Formula	Case	Theory	Remark	Result
gaseous InMe2Cl	name: chlorodimethylindium	binary-encounter-Bethe (BEB) theory on G0W0 levels//ωB97X-D3(BJ)	not checked against measurements	electron-impact ionization rate coefficient (Maxwellian electrons, kT = 2 eV) 3.8e-16 m³/s; electron-impact ionization rate coefficient (Maxwellian electrons, kT = 3 eV) 3.2e-15 m³/s; electron-impact ionization rate coefficient (Maxwellian electrons, kT = 5 eV) 2.1e-14 m³/s; electron-impact ionization rate coefficient (Maxwellian electrons, kT = 10 eV) 1e-13 m³/s
gaseous SiH(SiH3)2	name: hydridobis(silyl)silicon	binary-encounter-Bethe (BEB) theory on G0W0 levels//ωB97X-D3(BJ)	not checked against measurements	electron-impact ionization rate coefficient (Maxwellian electrons, kT = 2 eV) 6.1e-16 m³/s; electron-impact ionization rate coefficient (Maxwellian electrons, kT = 3 eV) 4.3e-15 m³/s; electron-impact ionization rate coefficient (Maxwellian electrons, kT = 5 eV) 2.5e-14 m³/s; electron-impact ionization rate coefficient (Maxwellian electrons, kT = 10 eV) 1.2e-13 m³/s
gaseous MoH(CO)4	name: tetracarbonylhydridomolybdenum	binary-encounter-Bethe (BEB) theory on G0W0 levels//ωB97X-D3(BJ)	not checked against measurements	electron-impact ionization rate coefficient (Maxwellian electrons, kT = 2 eV) 9.2e-16 m³/s; electron-impact ionization rate coefficient (Maxwellian electrons, kT = 3 eV) 5.3e-15 m³/s; electron-impact ionization rate coefficient (Maxwellian electrons, kT = 5 eV) 2.8e-14 m³/s; electron-impact ionization rate coefficient (Maxwellian electrons, kT = 10 eV) 1.3e-13 m³/s
gaseous AsO2Br	name: bromodioxoarsenic	binary-encounter-Bethe (BEB) theory on G0W0 levels//ωB97X-D3(BJ)	not checked against measurements	electron-impact ionization rate coefficient (Maxwellian electrons, kT = 2 eV) 1.3e-16 m³/s; electron-impact ionization rate coefficient (Maxwellian electrons, kT = 3 eV) 1.4e-15 m³/s; electron-impact ionization rate coefficient (Maxwellian electrons, kT = 5 eV) 1.1e-14 m³/s; electron-impact ionization rate coefficient (Maxwellian electrons, kT = 10 eV) 6.2e-14 m³/s
gaseous CoCp(CO)(SMe2)	name: carbonyl(cyclopentadienyl)(dimethyl sulfide)cobalt	binary-encounter-Bethe (BEB) theory on Hartree-Fock orbitals with an ωB97M-V threshold	not checked against measurements; its ionization threshold is unsure; a ground state's spin is unsure	electron-impact ionization rate coefficient (Maxwellian electrons, kT = 2 eV) 1.5e-15 m³/s; electron-impact ionization rate coefficient (Maxwellian electrons, kT = 3 eV) 7.2e-15 m³/s; electron-impact ionization rate coefficient (Maxwellian electrons, kT = 5 eV) 3.5e-14 m³/s; electron-impact ionization rate coefficient (Maxwellian electrons, kT = 10 eV) 1.7e-13 m³/s
gaseous OsH3	name: osmium trihydride	binary-encounter-Bethe (BEB) theory on G0W0 levels//ωB97X-D3(BJ)	not checked against measurements	electron-impact ionization rate coefficient (Maxwellian electrons, kT = 2 eV) 5.9e-16 m³/s; electron-impact ionization rate coefficient (Maxwellian electrons, kT = 3 eV) 3.7e-15 m³/s; electron-impact ionization rate coefficient (Maxwellian electrons, kT = 5 eV) 1.9e-14 m³/s; electron-impact ionization rate coefficient (Maxwellian electrons, kT = 10 eV) 8e-14 m³/s
gaseous AlCl(NHtBu)	name: (tert-butylamido)chloroaluminium	binary-encounter-Bethe (BEB) theory on G0W0 levels//ωB97X-D3(BJ)	not checked against measurements	electron-impact ionization rate coefficient (Maxwellian electrons, kT = 2 eV) 6.5e-16 m³/s; electron-impact ionization rate coefficient (Maxwellian electrons, kT = 3 eV) 4.8e-15 m³/s; electron-impact ionization rate coefficient (Maxwellian electrons, kT = 5 eV) 3e-14 m³/s; electron-impact ionization rate coefficient (Maxwellian electrons, kT = 10 eV) 1.5e-13 m³/s
gaseous ZrOI	name: iodooxozirconium	binary-encounter-Bethe (BEB) theory on G0W0 levels//ωB97X-D3(BJ)	not checked against measurements	electron-impact ionization rate coefficient (Maxwellian electrons, kT = 2 eV) 1.1e-15 m³/s; electron-impact ionization rate coefficient (Maxwellian electrons, kT = 3 eV) 6.3e-15 m³/s; electron-impact ionization rate coefficient (Maxwellian electrons, kT = 5 eV) 3.1e-14 m³/s; electron-impact ionization rate coefficient (Maxwellian electrons, kT = 10 eV) 1.2e-13 m³/s
gaseous GaMe(NHtBu)	name: (tert-butylamido)(methyl)gallium	binary-encounter-Bethe (BEB) theory on G0W0 levels//ωB97X-D3(BJ)	not checked against measurements	electron-impact ionization rate coefficient (Maxwellian electrons, kT = 2 eV) 8.5e-16 m³/s; electron-impact ionization rate coefficient (Maxwellian electrons, kT = 3 eV) 5.5e-15 m³/s; electron-impact ionization rate coefficient (Maxwellian electrons, kT = 5 eV) 3.1e-14 m³/s; electron-impact ionization rate coefficient (Maxwellian electrons, kT = 10 eV) 1.5e-13 m³/s
gaseous AlH(NH2)	name: amidohydridoaluminium	binary-encounter-Bethe (BEB) theory on G0W0 levels//ωB97X-D3(BJ)	not checked against measurements	electron-impact ionization rate coefficient (Maxwellian electrons, kT = 2 eV) 5.1e-16 m³/s; electron-impact ionization rate coefficient (Maxwellian electrons, kT = 3 eV) 3e-15 m³/s; electron-impact ionization rate coefficient (Maxwellian electrons, kT = 5 eV) 1.5e-14 m³/s; electron-impact ionization rate coefficient (Maxwellian electrons, kT = 10 eV) 6.1e-14 m³/s
gaseous FeBr2	name: iron dibromide	binary-encounter-Bethe (BEB) theory on Hartree-Fock orbitals with an ωB97M-V threshold	not checked against measurements	electron-impact ionization rate coefficient (Maxwellian electrons, kT = 2 eV) 2.9e-16 m³/s; electron-impact ionization rate coefficient (Maxwellian electrons, kT = 3 eV) 2.6e-15 m³/s
gaseous MoI3	name: molybdenum triiodide	binary-encounter-Bethe (BEB) theory on G0W0 levels//ωB97X-D3(BJ)	not checked against measurements	electron-impact ionization rate coefficient (Maxwellian electrons, kT = 2 eV) 1.3e-15 m³/s; electron-impact ionization rate coefficient (Maxwellian electrons, kT = 3 eV) 8.9e-15 m³/s; electron-impact ionization rate coefficient (Maxwellian electrons, kT = 5 eV) 4.8e-14 m³/s; electron-impact ionization rate coefficient (Maxwellian electrons, kT = 10 eV) 2e-13 m³/s